Computed values

According to GAM, Sc2MnCuCd4 in Amm2 has a density of states within about 0.2 eV of the Fermi level of 0.669 states/eV per atom, a spin polarisation near the Fermi level of -16.17 % and a largest spin moment on one atom of 3.745 μB.

According to HSE, Ni2AuCuSn4 in P-3m1 has a density of states within about 0.2 eV of the Fermi level of 0.285 states/eV per atom.

According to r²SCAN, RhNiV2 in Cmcm (+2% uniaxial strain along [100]) has a density of states within about 0.2 eV of the Fermi level of 1.008 states/eV per atom, an energy relative to the unstrained cell of 1.935 meV/atom and a uniaxial stress, positive in tension of 2.339 GPa.

In the lab, Pt3V (phase not stated) at ambient pressure shows an ordered moment of 1 μB (for V, 1.7 K, atomically ordered). According to v2-sregTM, L12 Pt3V (at 6 GPa) has a density of states within about 0.2 eV of the Fermi level of 0.944 states/eV per atom, a mean Fermi velocity of 2.760 10⁵ m/s, a spin polarisation near the Fermi level of 68.32 % and a largest spin moment on one atom of 1.426 μB.

At the GGA-PBEsol level, NiAs-type MoN in P6_3/mmc (at 1.5 GPa) shows a density of states within about 0.2 eV of the Fermi level of 0.459 states/eV per atom and a mean Fermi velocity of 7.044 10⁵ m/s.

According to LAK, Sc2TiC2 in C2/m (on the lattice of Sc2MnC2) has a density of states within about 0.2 eV of the Fermi level of 0.492 states/eV per atom.

According to GGA-PBEsol, Al7Ti3 in C2/m has a density of states within about 0.2 eV of the Fermi level of 0.479 states/eV per atom.

At the r²SCAN+SOC level, AlCu2Sr2 in R-3m shows a density of states within about 0.2 eV of the Fermi level of 0.651 states/eV per atom.

According to r²SCAN+rVV10, Al6AgNiPt2 in P3m1 has a density of states within about 0.2 eV of the Fermi level of 0.186 states/eV per atom.

According to HSE, Bi2NiMn6 in P-62m has a density of states within about 0.2 eV of the Fermi level of 0.168 states/eV per atom and a largest spin moment on one atom of 4.486 μB.

At the r²SCAN level, W3Au in Pm-3n (+1.6% uniaxial strain along [111], other dimensions held) (remark: doubtful) shows a density of states within about 0.2 eV of the Fermi level of 0.607 states/eV per atom.

At the GGA-PBEsol level, Cu7Sb in Fm-3m shows a density of states within about 0.2 eV of the Fermi level of 0.343 states/eV per atom.

At the DFT-LDA level, ZrV2S4Te2 in P-3m1 (on the lattice of Hf2ZrS4Te2) shows a density of states within about 0.2 eV of the Fermi level of 0.717 states/eV per atom, a spin polarisation near the Fermi level of 83.33 % and a largest spin moment on one atom of 1.257 μB.

At the DFT-LDA level, MnMgSi in P4/nmm (-1.2% uniaxial strain along [001]) shows a density of states within about 0.2 eV of the Fermi level of 0.509 states/eV per atom, a spin polarisation near the Fermi level of -21.11 % and a largest spin moment on one atom of 2.048 μB.

According to SCAN, InAl4N2As3 in I-4m2 has a density of states within about 0.2 eV of the Fermi level of 0.106 states/eV per atom.

According to r²SCAN, Ga2Co4VMg in P4/mmm (on the lattice of MgVRh4Ga2) (remark: doubtful) has a density of states within about 0.2 eV of the Fermi level of 0.849 states/eV per atom, a spin polarisation near the Fermi level of -37.41 % and a largest spin moment on one atom of 1.262 μB.